TcNa2I6 (R-3, rhombohedral) by DFT (LDA) → DOS within ~0.2 eV of EF 1.182 states/eV per atom
Pt2MnTa (I4/mmm, tetragonal) by DFT-r2SCAN → DOS within ~0.2 eV of EF 0.510 states/eV per atom, Fermi-surface average of vF 5.295 10⁵ m/s, spin polarization P close to the Fermi level -38.47 %, maximum local spin moment 3.378 μB
SnIn2Au4Sb (I4/mmm, tetragonal), (1 0 0) surface, 11.2 Å thick film by DFT-PBEsol (remark: doubtful) → DOS within ~0.2 eV of EF 0.448 states/eV per atom
Co2N (P-31m, trigonal), (11-20) surface, 9.3 Å thick film by N12 → DOS within ~0.2 eV of EF 1.119 states/eV per atom, spin polarization P close to the Fermi level -30.11 %, maximum local spin moment 0.818 μB
Np2Se5 (P42/nmc), (001) surface, 10.3 Å film by DFT-PBEsol → DOS within ~0.2 eV of EF 2.335 states/eV per atom, spin polarization P close to the Fermi level 94.78 %
CaLa4Ag5 (P4/mmm), (110) surface, 5.2 Å film by BLYP (remark: doubtful) → DOS within ~0.2 eV of EF 1.431 states/eV per atom
TaCo6Ge6 (P6/mmm), (10-11) surface, 3.7 Å film by DFT-PBEsol → DOS within ~0.2 eV of EF 0.932 states/eV per atom
Au2Pd5V (I4/mmm, tetragonal) by DFT-r2SCAN → DOS within ~0.2 eV of EF 0.649 states/eV per atom